Calculated properties

C₁₂H₃₈B₄N₂O₆ [P-1, no. 2] | HSE06 | calculated energy gap 7.2 eV
Zr4Bi2Sb [I-42d] | r2SCAN | calculated energy gap 0.0 eV
Na₂SmBiS₄ [P2/m, no. 10] | HSE06 (remark: 4f levels left out) | calculated energy gap 2.7 eV
TlCuTcBr6 [P312] | HSE06 | calculated energy gap 1.2 eV
Mn₈Ru [I4/mmm, no. 139] | r2SCAN | calculated energy gap 0.0 eV
AlAsS4 [P222] | HSE06 | calculated energy gap 3.0 eV
Ba₈InGa₂ [Imm2, no. 44] | r2SCAN | calculated energy gap 0.0 eV
rhombohedral Ge₄Sb₂Te₇ | GW (G0W0 from HSE06) | calculated energy gap 0.6 eV
C₁₀H₁₈CaCl₂F₂N₂O₄ [P2₁, no. 4] | HSE06 | calculated energy gap 6.2 eV
NiMn(PO₄)₂ [P2₁/m, no. 11] | HSE06 | calculated energy gap 2.0 eV
corundum-type In2O3 [R-3c] | GW (G0W0 from r²SCAN) | calculated energy gap 3.0 eV [expt.: band gap 3.0 eV (corundum type, approximate)]
Sr₅Au₂O₈ [I4/mmm, no. 139] | HSE06 | calculated energy gap 3.0 eV
Y3NiAl5 [P-62m] | r2SCAN | calculated energy gap 0.0 eV
NaHfO(PO₄) [C2/c, no. 15] | HSE06 | calculated energy gap 6.4 eV
Ta2O5 [Cm] | GW (G0W0 from r²SCAN) | calculated energy gap 4.9 eV [expt.: Ta2O5 (phase not stated): band gap 4.2 eV (300 K)]
La₂Rh₂Sn [Immm, no. 71] | HSE06 | calculated energy gap 0.0 eV
Yb2SI2 [R-3m] | HSE06 | calculated energy gap 1.8 eV
Rb₂K₂IrO₄ [C2/m, no. 12] | HSE06 | calculated energy gap 2.4 eV
scheelite-type CaZnF₄ | HSE06 | calculated energy gap 7.8 eV
Ni₂Pt [Cm, no. 8] | HSE06 | calculated energy gap 0.0 eV
TlBaSrCa2Cu3O9 [Pm] | HSE06 | calculated energy gap 0.0 eV
C₈H₁₂I₂ [C2/c, no. 15] | HSE06 | calculated energy gap 4.1 eV
Ni₅Pd [Pmmn, no. 59] | HSE06 | calculated energy gap 0.0 eV
Lu2CH2 [P-3m1] | r2SCAN | calculated energy gap 0.0 eV